Computed values

compound	space group	method	remark	result	experimental value
orthorhombic Ag2NiF4	Pbam, no. 55	DFT-HSE06	-	theoretical smallest direct band-gap energy Eg,dir 2.86 eV	-
MnInAlF6	P312	GW (G₀W₀@r²SCAN)	-	theoretical smallest direct band-gap energy Eg,dir 6.96 eV; theoretical E_gap with SO coupling 6.70 eV; abs(E_VBM↑ − E_VBM↓) 0.39 eV; energy separation between the spin-up and spin-down conduction band minima 0.14 eV; quasiparticle renormalization factor Z at the VBM 0.78; QP renormalization factor Z_CBM 0.85	-
monoclinic BaTcBr6	C2/m, no. 12	DFT-HSE06	-	theoretical smallest direct band-gap energy Eg,dir 2.38 eV	-
Y5Mo2O12	C2	GW (G₀W₀@HSE06)	-	theoretical smallest direct band-gap energy Eg,dir 1.89 eV; theoretical E_gap with SO coupling 1.89 eV; abs(E_VBM↑ − E_VBM↓) 1.25 eV; energy separation between the spin-up and spin-down conduction band minima 0.15 eV; quasiparticle renormalization factor Z at the VBM 0.78; QP renormalization factor Z_CBM 0.78	-
KZnBP2O8	C2/c	DFT-HSE06	-	theoretical smallest direct band-gap energy Eg,dir 6.87 eV; theoretical E_gap with SO coupling 6.85 eV	-
monoclinic YCoF6	C2, no. 5	DFT-HSE06	-	theoretical smallest direct band-gap energy Eg,dir 4.15 eV	-
monoclinic ReNClF5	P21/m, no. 11	r²SCAN+rVV10	-	theoretical smallest direct band-gap energy Eg,dir 2.10 eV; theoretical E_gap with SO coupling 2.05 eV	-
tetragonal CsAuBr2Cl	I4/mmm, no. 139	DFT-HSE06	-	theoretical smallest direct band-gap energy Eg,dir 0.80 eV; theoretical E_gap with SO coupling 0.73 eV; theoretical minimum direct band gap with spin-orbit coupling 0.77 eV	-
monoclinic C9H7N3O	C2/c, no. 15	DFT-HSE06	-	theoretical smallest direct band-gap energy Eg,dir 3.59 eV; theoretical E_gap with SO coupling 3.59 eV	-
triclinic SmBO3	P-1, no. 2	DFT-HSE06	4f levels left out	theoretical smallest direct band-gap energy Eg,dir 7.10 eV	-
rhombohedral TiP2S6	R3, no. 146	r²SCAN+rVV10	-	theoretical smallest direct band-gap energy Eg,dir 1.52 eV	-
monoclinic C7H13N3O3	P21, no. 4	DFT-HSE06	-	theoretical smallest direct band-gap energy Eg,dir 6.34 eV; theoretical E_gap with SO coupling 6.32 eV	-
antiperovskite Na3OBr	-	DFT-r2SCAN	-	theoretical smallest direct band-gap energy Eg,dir 2.61 eV	-
monoclinic Rb2BaUSe4	P2/m, no. 10	r²SCAN+rVV10	-	theoretical smallest direct band-gap energy Eg,dir 0.78 eV; theoretical E_gap with SO coupling 0.49 eV	-
rhombohedral Tl2YInBr6	R3, no. 146	DFT-HSE06	-	theoretical smallest direct band-gap energy Eg,dir 3.40 eV; theoretical E_gap with SO coupling 3.16 eV; theoretical minimum direct band gap with spin-orbit coupling 3.26 eV	-
monoclinic LiBa2AlS4	P21/m, no. 11	DFT-HSE06	-	theoretical smallest direct band-gap energy Eg,dir 3.30 eV; theoretical E_gap with SO coupling 3.17 eV	-
tetragonal CaZrO3	I4/mcm, no. 140	DFT-r2SCAN	-	theoretical smallest direct band-gap energy Eg,dir 4.31 eV	-
Sr4Te3Se	P2/c	r²SCAN+rVV10	-	theoretical smallest direct band-gap energy Eg,dir 2.12 eV; theoretical E_gap with SO coupling 1.88 eV	-
monoclinic C18H16O2	P21/c, no. 14	DFT-HSE06	-	theoretical smallest direct band-gap energy Eg,dir 3.58 eV; theoretical E_gap with SO coupling 3.57 eV	-
triclinic Ba2PbO3	P-1, no. 2	DFT-HSE06	-	theoretical smallest direct band-gap energy Eg,dir 3.73 eV; theoretical E_gap with SO coupling 3.61 eV; theoretical minimum direct band gap with spin-orbit coupling 3.70 eV	-
Sr2ZnSbAs	P21/m	DFT-HSE06	-	theoretical smallest direct band-gap energy Eg,dir 1.12 eV; theoretical E_gap with SO coupling 0.87 eV; theoretical minimum direct band gap with spin-orbit coupling 1.07 eV	-
La3ScO6	R-3	DFT-HSE06	-	theoretical smallest direct band-gap energy Eg,dir 5.64 eV; theoretical E_gap with SO coupling 5.63 eV	-
orthorhombic Sm2USe5	Pnma, no. 62	r²SCAN+rVV10	4f levels left out	theoretical smallest direct band-gap energy Eg,dir 0.28 eV	-
C16H17N3O4	P-1	r²SCAN+rVV10	-	theoretical smallest direct band-gap energy Eg,dir 1.91 eV	-
trigonal BaPdRuO6	P312, no. 149	DFT-HSE06	-	theoretical smallest direct band-gap energy Eg,dir 0.86 eV	-
monoclinic BaSrCa2Se4	P2/m, no. 10	DFT-HSE06	-	theoretical smallest direct band-gap energy Eg,dir 2.83 eV; theoretical E_gap with SO coupling 2.68 eV; theoretical minimum direct band gap with spin-orbit coupling 2.70 eV	-
rhombohedral CsK2InCl6	R3, no. 146	DFT-HSE06	-	theoretical smallest direct band-gap energy Eg,dir 5.44 eV; theoretical E_gap with SO coupling 5.26 eV	-
rhombohedral Cs2PbTa6Cl18	R-3, no. 148	DFT-HSE06	-	theoretical smallest direct band-gap energy Eg,dir 2.01 eV; theoretical E_gap with SO coupling 1.72 eV; theoretical minimum direct band gap with spin-orbit coupling 1.83 eV	-
triclinic TlIrH2Cl8	P-1, no. 2	r²SCAN+rVV10	-	theoretical smallest direct band-gap energy Eg,dir 1.20 eV; theoretical E_gap with SO coupling 1.15 eV	-
trigonal Nb3SIBr3Cl3	P3m1, no. 156	r²SCAN+rVV10	-	theoretical smallest direct band-gap energy Eg,dir 1.01 eV; theoretical E_gap with SO coupling 1.00 eV	-
chalcopyrite GaSb0.5As0.5	-	GW (G₀W₀@r²SCAN)	-	theoretical smallest direct band-gap energy Eg,dir 1.08 eV; quasiparticle renormalization factor Z at the VBM 0.77; QP renormalization factor Z_CBM 0.77; theoretical E_gap with SO coupling 0.93 eV; theoretical minimum direct band gap with spin-orbit coupling 0.93 eV	GaSb0.5As0.5 (alloy, F-43m): band gap = 0.81 eV
orthorhombic PaBrCl4	Pnnm, no. 58	DFT-HSE06	-	theoretical smallest direct band-gap energy Eg,dir 3.92 eV; theoretical E_gap with SO coupling 3.65 eV; theoretical minimum direct band gap with spin-orbit coupling 3.66 eV	-